According to r2SCAN+rVV10, Ba6 Bi3 O1 (No. 36) (remark: the magnetic order is undecided) has a largest atomic magnetic moment of 0.04 μ_B, a μ_0M_s of 0.02 T and a magnitude of the spin polarisation of the Fermi-level density of states of 66 %.
According to r2SCAN+U, Cr1 O4 Sc1 (No. 35) has a largest atomic magnetic moment of 0.91 μ_B, a μ_0M_s of 0.18 T and a FM stabilisation energy against the most favourable competing order of 3 meV per magnetic atom.
According to r2SCAN, Al2 B1 Fe5 (No. 140) has a largest atomic magnetic moment of 2.49 μ_B, a μ_0M_s of 1.49 T, a magnitude of the spin polarisation of the Fermi-level density of states of 42 % and a FM stabilisation energy against the most favourable competing order of 42 meV per magnetic atom.
At the r2SCAN+U level, Mn4 O8 Pb1 (No. 12) (remark: the magnetic order is undecided) shows a largest atomic magnetic moment of 3.36 μ_B, a μ_0M_s of 0.89 T and a FM stabilisation energy against the most favourable competing order of 0.0 meV per magnetic atom.
At the r2SCAN+rVV10 level, Cd2 O1 Zr3 (No. 213) (remark: the magnetic order is undecided) shows a largest atomic magnetic moment of 0.09 μ_B, a μ_0M_s of 0.07 T, a magnitude of the spin polarisation of the Fermi-level density of states of 4 % and a FM stabilisation energy against the most favourable competing order of 3 meV per magnetic atom.
At the r2SCAN level, MnCoAl5 (Cmcm) shows a largest atomic magnetic moment of 2.47 μ_B, a μ_0M_s of 0.00 T, a magnitude of the spin polarisation of the Fermi-level density of states of 0.00 % and a FM stabilisation energy against the most favourable competing order of -14 meV per magnetic atom.
At the r2SCAN level, Fe2Co3Ga (P-3m1) shows a largest atomic magnetic moment of 3.04 μ_B, a μ_0M_s of 1.70 T, a magnitude of the spin polarisation of the Fermi-level density of states of 68 % and a FM stabilisation energy against the most favourable competing order of 108 meV per magnetic atom.
At the r2SCAN level, MnGaAl (P4/nmm) shows a largest atomic magnetic moment of 2.58 μ_B, a μ_0M_s of 0.00 T, a magnitude of the spin polarisation of the Fermi-level density of states of 0.00 % and a FM stabilisation energy against the most favourable competing order of -25 meV per magnetic atom.
At the r2SCAN level, Co1 Mg1 Ni1 (No. 38) shows a largest atomic magnetic moment of 1.87 μ_B, a μ_0M_s of 0.60 T, a magnitude of the spin polarisation of the Fermi-level density of states of 41 % and a FM stabilisation energy against the most favourable competing order of 21 meV per magnetic atom.
According to r2SCAN, Bi2 Mn1 Y6 (No. 189) has a largest atomic magnetic moment of 3.93 μ_B, a μ_0M_s of 0.06 T, a magnitude of the spin polarisation of the Fermi-level density of states of 29 % and a FM stabilisation energy against the most favourable competing order of 120 meV per magnetic atom.
At the r2SCAN level, Co4 Fe5 (No. 139) shows a largest atomic magnetic moment of 3.02 μ_B, a μ_0M_s of 2.44 T, a magnitude of the spin polarisation of the Fermi-level density of states of 40 % and a FM stabilisation energy against the most favourable competing order of 207 meV per magnetic atom.
At the r2SCAN level, Co1 Pt4 (No. 139) shows a largest atomic magnetic moment of 2.27 μ_B, a μ_0M_s of 0.54 T, a magnitude of the spin polarisation of the Fermi-level density of states of 38 % and a FM stabilisation energy against the most favourable competing order of 7 meV per magnetic atom.